Simulation summary

Formula & Space group & Case & Method & True stress at 10% tensile strain [GPa] & True stress at 12.5% tensile strain [GPa] \\
\hline
rhombohedral alumina & No. 167 & corundum structure, uniaxial tension along [2$\bar{1}$$\bar{1}$3], all other stress components relaxed & RPBE & 19.5 & 15.6 \\